{"formula": "ordered PtTeS0.25Se0.75", "sg": "Cm, no. 8", "xc": "rVV10", "volume [Å3/atom]": 24.0}
{"formula": "Nb4Co4Ga2BiSb", "sg": "I-4", "xc": "PET-OMat-S (machine-learned potential)", "shear sound speed (polycrystalline) [km s⁻¹]": 2.872, "elastic Debye temperature θ_D [K]": 370.6}
{"formula": "Ru7Pt", "sg": "P-6m2", "xc": "PBEsol", "second-order elastic constant C33 [GPa]": 642.9, "second-order elastic constant C44 [GPa]": 156.2, "Poisson's ratio (Hill)": 0.272, "speed of sound (longitudinal, polycrystalline) [km s⁻¹]": 6.471, "shear sound speed (polycrystalline) [km s⁻¹]": 3.621, "elastic Debye temperature θ_D [K]": 503.5}
{"formula": "Cs2CoCl6", "sg": "Fm-3m, no. 225", "xc": "PBEsol", "net magnetic moment μ [μB/atom]": 0.11}